Computed values

| Compound | System | Method | Remark | Result |
|---|---|---|---|---|
| missing O atom with N added, near the boundary of amorphous HfO2 on amorphous InGa3Zn2O8 | within non-crystalline HfO2, 0.1 Å from interface no. 2 | HSE06 | one site in one model; the glass itself may hold the carrier; includes a wider rearrangement of the stack; this method missed its lab check | Fermi level above the amorphous InGa3Zn2O8 VBM at which charge states +1 and -1 have equal formation energy 2.36 eV |
| oxygen vacancy with 2 incorporated hydrogen atoms near the interface of amorphous Al2O3 on amorphous InGa3Zn2O8 | within non-crystalline Al2O3, 0.4 Å from interface no. 2 | r2SCAN | one site in one model; one charge is only metastable; includes a wider rearrangement of the stack; the same calculation in HSE06 missed its lab check | Fermi level above the amorphous InGa3Zn2O8 VBM at which charge states +2 and +1 have equal formation energy 4.59 eV; Fermi level above the amorphous InGa3Zn2O8 VBM at which charge states +2 and 0 have equal formation energy 2.49 eV |